DFT results

| formula | system | method | remark | result |
|---|---|---|---|---|
| the reaction MoCl5* → MoCl4* + Cl* on Mo(110) precovered with 10.7 H per nm² | 1.12 nm² cell | harmonic transition-state theory on rev-vdW-DF2 | this method missed its lab check on clean surfaces' barriers; the layer rearranges into a higher form than its reference, and a lower one may exist; an adsorbed state may be short-lived; it may split as it lands; a ligand has nearly left the adsorbed molecule; the saddle has no imaginary mode on a rigid slab; may be too fast, as any rise to the separated fragments isn't counted | log10 of the rate constant of the forward reaction in s⁻¹ at 200 °C 12.0; log10 of the rate constant of the forward reaction in s⁻¹ at 300 °C 12.0; log10 of the rate constant of the forward reaction in s⁻¹ at 400 °C 12.1 |
| Ru–ring bond cleavage in adsorbed Ru(cyclo[C(CHCH₃)CHCHCHCHCH]) on Ru(0001), giving Ru* and cyclo[C(CHCH₃)CHCHCHCHCH]* | - | harmonic transition-state theory on optB88-vdW//rev-vdW-DF2 | the same calculation in rev-vdW-DF2 missed its lab check on barriers | log10 of the rate constant of the forward reaction in s⁻¹ at 200 °C 8.7; log10 of the rate constant of the forward reaction in s⁻¹ at 300 °C 9.3; log10 of the rate constant of the forward reaction in s⁻¹ at 400 °C 9.8; log10 kb (s⁻¹ per site, unit coverages) at 300 °C 5.9 |